Simulation summary

FeCo4Pd2Pt3 [Pmm2], at 15 GPa; PBEsol; total magnetic moment per atom 1.2 μB/atom
Cu2NiO2 [C2/c], parallel (FM) spin order; PBEsol+SOC; total magnetic moment per atom 0.4 μB/atom